Simulation summary

[r²SCAN] YNiCu2 (Cmcm, orthorhombic): mean Bader basin volume (Y) = 14.7 Å³, mean Bader basin volume (Ni) = 15.0 Å³, mean Bader basin volume (Cu) = 16.1 Å³
[r²SCAN] TiPd2 (I4/mmm, tetragonal): interband ε2 (0.5 eV) = 30, interband ε2 (0.75 eV) = 26, interband ε2 (1 eV) = 16, interband ε2 (1.25 eV) = 14, interband ε2 (1.5 eV) = 12, interband ε2 (2 eV) = 21
[r2SCAN+U shifted to the HSE06 gap] MgV2O2F6 (C2, monoclinic): onset of direct absorption at 1 per μm = 3.21 eV, computed onset above band gap = 0.02 eV, onset of direct absorption at 10 per μm = 3.73 eV, direct absorption at 589 nm = 0.00 per μm, efficiency of an ideal solar cell 0.5 μm thick by direct absorption = 2.7 %
[r²SCAN] Ba2Zn4InSn3 (P-4m2, tetragonal): interband ε2 (0.5 eV) = 42, interband ε2 (0.75 eV) = 26, interband ε2 (1 eV) = 17, interband ε2 (1.25 eV) = 14, interband ε2 (1.5 eV) = 17, interband ε2 (2 eV) = 22
[HSE] LaBr2Cl (P21/m): computed least direct gap = 4.82 eV, computed band gap with spin-orbit coupling = 4.69 eV, computed least direct gap with spin-orbit coupling = 4.69 eV
[r²SCAN] HfPt6Sb (P4/mmm, tetragonal): quadrupole coupling size (Sb) = 69.0 MHz, highest NQR line (Sb) = 20.7 MHz
[r2SCAN+rVV10] KPbP (P63mc, hexagonal): formation energy = -0.40 eV/atom
[r²SCAN] ScPtAl2 (Cmcm, orthorhombic): width of hyperbolic range = 0.00 eV, mean interband ε2 from 800 to 2500 nm = 28